r²SCAN predicts that Zr₄SnSi (#124) has a permittivity at 633 nm (ε1) of 1.0 and a permittivity at 633 nm (ε2) of 18.
r²SCAN predicts that ZrTi3Pd2 (P4mm) has a permittivity at 633 nm (ε1) of -7.9 and a permittivity at 633 nm (ε2) of 32.
r²SCAN predicts that SrNiAl₄ (#51) has a permittivity at 633 nm (ε1) of 1.9 and a permittivity at 633 nm (ε2) of 29.
r²SCAN predicts that Y4PdSn8 (Pmm2) has a permittivity at 633 nm (ε1) of -1.3 and a permittivity at 633 nm (ε2) of 20.